DFT results

compound & space group & case & method & remark & result \\
\hline
HfTiN2 & P4/mmm & (110) slab, 6.5 Å film & PET-MAD-S 1.6 (machine-learned potential) & - & surface energy 1.4 J/m² \\
SrMn2P2 & P-3m1 & - & DFT (PBEsol) & - & density of states within about 0.2 eV of the Fermi level 0.684 states/eV per atom; spin polarisation near the Fermi level 14.42 %; largest spin moment on one atom 1.813 μB \\
CaMg2Sb2 & P-3m1 & Ge substituting for Sb, 25% Ge & DFT (PBE) & - & calculated widest gap near the Fermi level 0.527 eV; calculated gap between filled and empty levels 0.000 eV \\
Ga2TeSe & R3m & 2D sheet, 2 layers & PBE+D3(BJ) & - & cleavage energy 0.3 J/m² \\
SnGe2Si3N8 & Pm & Sb-for-Ge substitution (site 1 of 2), 1 in 4 & DFT (PBE) & doubtful: it includes the strain energy of another functional's geometry & substitution energy 3.8 eV \\
CuAg2TaS2Te2 & Cmm2 & - & DFT (PBE) & doubtful & mean electron mass 1.18 electron masses \\
MoSeTe & P-6m2 & neutral Mo vacancy (next to 6 Se), 24-atom cell & rev-vdW-DF2 & - & mean outward shift of the defect site's first shell of neighbours 0.017 Å; largest shift of a host atom 0.043 Å \\
Nb3S4 & P63/m & (0001) slab, 8.4 Å film & DFT (r2SCAN) & - & density of states within about 0.2 eV of the Fermi level 0.628 states/eV per atom \\
ScGaN2 & P3m1 & (11-20) slab, 5.1 Å film & DFT (PBE) & - & ionization potential 4.3 eV \\
LiGaS2 & I-42d & (110) surface, 6.0 Å film & SevenNet-0 (machine-learned potential) & - & surface energy 0.5 J/m² \\
NbWTe4 & - & 2D sheet & DFT (PBEsol) & - & work function 5.0 eV \\
MoSi3C4 & P3m1 & neutral C vacancy (site 1 of 4), 32-atom cell, from the pure elements & DFT (r2SCAN) & - & defect formation energy 0.9 eV \\